Calculations on glassy Ge25Se63Te12 with r²SCAN+rVV10 (remark: a learned potential made the glass; this method failed its lab check; its conductivities tend to be low) yield a thermal conductivity at 600 K from Allen-Feldman theory of 0.137 W/mK.

With r²SCAN+rVV10, we obtain for glassy Si0.85Mg0.15OxNy (N/(N+O) = 0.5) (remark: a learned potential made the glass) a specific heat capacity in the harmonic approximation at 500 K of 0.977 kJ/(kg K) and a specific heat capacity in the harmonic approximation at 600 K of 1.04 kJ/(kg K).

Calculations on glassy Si0.77Al0.15Na0.08O1.805 with r2SCAN (remark: a learned potential made the glass) yield a static dielectric constant of 4.353.

Calculations on phosphorus at the tungsten position in glassy W0.25O0.75 (site-averaged) with HSE06 (remark: this method failed its lab check; a learned potential made the glass) yield a (−/0) acceptor level above the valence band of 1.19 eV and a (−/0) acceptor level below the conduction band of 2.57 eV.